First-principles data

With r²SCAN, we obtain for wolframite-type ScTaO<sub>4</sub> ([100] axis strained uniaxially by +1%) a d<sub>max</sub> from Sc to its first coordination shell of 2.181 angstrom and a mean transverse strain ε<sub>trans</sub> of -0.394 %.
With r²SCAN, we obtain for ScGa<sub>2</sub>AlN<sub>4</sub> (space group No. 38) ([100] axis strained uniaxially by -0.75%) a d<sub>max</sub> from Sc to its first coordination shell of 2.069 angstrom and a mean transverse strain ε<sub>trans</sub> of 0.199 %.
Calculations on YSc2AlN4 (space group Cmmm) (+1.2% biaxial strain in the (010) plane) with r²SCAN yield a d<sub>max</sub> from Sc to its first coordination shell of 2.276 angstrom and an out-of-plane strain normal to (010) of -1.090 %.
Calculations on ordered Sc<sub>0.75</sub>In<sub>0.25</sub>N (space group No. 47) ((010) in-plane biaxial strain of +2.4%) with r²SCAN yield a d<sub>max</sub> from Sc to its first coordination shell of 2.339 angstrom and an out-of-plane strain normal to (010) of -1.582 %.
Calculations on ordered Sc<sub>0.25</sub>Al<sub>0.75</sub>N (space group No. 38) ((010) in-plane biaxial strain of -1%) with r²SCAN yield a d<sub>max</sub> from Sc to its first coordination shell of 2.058 angstrom and an out-of-plane strain normal to (010) of 0.744 %.
Calculations on Sc<sub>3</sub>In<sub>3</sub>Ga<sub>2</sub>N<sub>8</sub> (space group No. 10) ((010) in-plane biaxial strain of -1.2%) with r²SCAN yield a d<sub>max</sub> from Sc to its first coordination shell of 2.276 angstrom and an out-of-plane strain normal to (010) of 0.741 %.
With r²SCAN, we obtain for ScVO<sub>4</sub> (space group No. 13) ([010] axis strained uniaxially by -2.4%) a d<sub>max</sub> from Sc to its first coordination shell of 2.323 angstrom and a mean transverse strain ε<sub>trans</sub> of 0.505 %.
With r²SCAN, we obtain for Sc2Se3 (space group Immm) (-0.5% uniaxial strain along [010]) a d<sub>max</sub> from Sc to its first coordination shell of 2.709 angstrom and a mean transverse strain ε<sub>trans</sub> of 0.118 %.